Calculated properties

When trigonal Zn$_{2}$Rh$_{3}$Sb (No. 164) (uniaxial strain ε = -0.8% along [11$\bar{2}$0]) is calculated with PBEsol (remark: doubtful: the k-mesh, or the interpolation on it, may be too coarse), the uniaxial stress, positive in tension is 1.058 GPa. We ran r2SCAN on UFeAs2 (P4/nmm) (+1% uniaxial strain along [100]) (remark: doubtful) and found that its uniaxial stress, positive in tension is 0.841 GPa. We ran r2SCAN+SOC on trigonal Sn$_{3}$Pb$_{3}$S$_{4}$Se$_{2}$ (No. 156) (uniaxial strain ε = -3% along [11$\bar{2}$0]) and found that its uniaxial stress, positive in tension is -1.440 GPa. We ran PBEsol on Mn2GeSe4 (I-42m) (-2.4% uniaxial strain along [001], other dimensions held) and found that its uniaxial stress, positive in tension is -1.536 GPa. We ran r2SCAN on tetragonal Sn$_{2}$LaKO$_{6}$ (No. 123) (ε = +2.4% along [100], all other strain components zero) and found that its uniaxial stress, positive in tension is 6.606 GPa. When orthorhombic CuAgNiCo (No. 25) (uniaxial strain ε = -1% along [001]) is calculated with r2SCAN, the uniaxial stress, positive in tension is -1.648 GPa. When tetragonal Ga$_{4}$CuPd$_{3}$La$_{2}$ (No. 115) (uniaxial strain ε = -1.6% along [100]) is calculated with r2SCAN, the uniaxial stress, positive in tension is -1.424 GPa. When Sb4Te4Se3S (P1) (-3% uniaxial strain along [010]) is calculated with r2SCAN, the uniaxial stress, positive in tension is -0.912 GPa. When tetragonal Ni$_{5}$Co$_{4}$Mo$_{3}$ (No. 123) (uniaxial strain ε = -1.5% along [110]) is calculated with EAM (force field) (remark: doubtful), the uniaxial stress, positive in tension is -0.274 GPa. When In2Cu3SnSb3 (Cm) (+3% uniaxial strain along [010]) is calculated with PBEsol, the uniaxial stress, positive in tension is 0.552 GPa. When cubic Ir$_{3}$Fe (No. 221) (ε = +1.6% along [001], all other strain components zero) is calculated with PBEsol, the uniaxial stress, positive in tension is 7.521 GPa. When monoclinic TiTeSe$_{2}$ (No. 6) (ε = +3.6% along [100], all other strain components zero) is calculated with r2SCAN+D3(BJ), the uniaxial stress, positive in tension is 3.159 GPa.